crystal & symmetry & functional & bulk modulus [GPa] \\
\hline
K2PtF6 & P-3m1 & r²SCAN & 34 \\